Computed values

PBEsol gives a (010)-oriented surface of silver bismuth oxide (AgBiO2) (space group C2/m, No. 12) (7.1 Å film) a conduction band minimum below the vacuum level of 3.20 eV.
r²SCAN+rVV10 gives the (100) surface of BiVO4 (space group P4/nbm) (11.2 Å film) a conduction band minimum below the vacuum level of 5.32 eV.
PBE+D3(BJ) predicts that a two-dimensional structure of scandium chloride (space group R-3, No. 148) (2 layers) has a conduction band minimum below the vacuum level of 4.32 eV.
PBEsol+D3 predicts that a (10-10)-oriented surface of magnesium zinc oxide (MgZn5O6) (space group P31m, No. 157) (14.6 Å film) has a conduction band minimum below the vacuum level of 4.49 eV.